the gas-phase abstraction Ti(N(CH3)2)2Cl2 + H → Ti(N(CH3)2)2Cl + HCl by ωB97X-D3(BJ) -> activation entropy at 298 K and 1 bar relative to the separated reactants on the doublet surface -88.9 J/(mol K), ZPE correction to the doublet barrier height measured from the isolated reactants 1.2 kJ/mol
the gas-phase ligand exchange Ti(CH3)Cl3 + SiH2I2 → TiCl3I + SiH2ICH3 by ωB97X-D3(BJ) -> activation entropy at 298 K and 1 bar relative to the separated reactants on the singlet surface -204.5 J/(mol K), ΔE_ZPE (singlet TS minus separated reactants) 10.5 kJ/mol